| crystal | case | theory | remark | reaction energy (electronic) [eV] | ΔG at 200 °C with each gas at 1 bar [eV] | ΔG at 300 °C with each gas at 1 bar [eV] | ΔG at 400 °C with each gas at 1 bar [eV] |
|---|---|---|---|---|---|---|---|
| reaction Rh(C2H4)2(acac)(g) + 19/4 O2(g) → Rh(s) + 2 C2H4(g) + 3 CO2(g) + 2 CO(g) + 7/2 H2O(g) | acac: acetylacetonate | rev-vdW-DF2 | this method missed its lab check, putting depositions too far uphill | -16.97 | -20.51 | -21.21 | -21.90 |
| reaction Ru(MeCp)2(g) + 31/2 O2(g) → Ru(s) + 12 CO2(g) + 7 H2O(g) | - | optB88-vdW//rev-vdW-DF2 | this method missed its lab check, putting depositions too far uphill | -64.35 | -65.34 | -65.64 | -65.94 |
| reaction 1/2 [IrCl3]2(g) + 3/14 Si3H8(g) → Ir(s) + 9/14 SiHCl3(g) + 15/14 HCl(g) | - | rev-vdW-DF2 | this method missed its lab check, putting depositions too far uphill | -3.50 | -4.07 | -4.19 | -4.30 |
| reaction Mo((CH3)3CN)2(N(CH3)2)2(g) + 24 N2O(g) → Mo(s) + 12 CO2(g) + 15 H2(g) + 26 N2(g) | - | rev-vdW-DF2 | this method missed its lab check, putting depositions too far uphill | -48.20 | -70.31 | -74.07 | -77.90 |
| reaction Ni(tmeda)Cl2(g) + 6 SiH3Cl(g) → NiSi2(s) + tmeda(g) + 4 SiCl2(g) + 9 H2(g) | tmeda: tetramethylethylenediamine | rev-vdW-DF2 | this method missed its lab check, putting depositions too far uphill | 2.95 | -1.86 | -2.74 | -3.63 |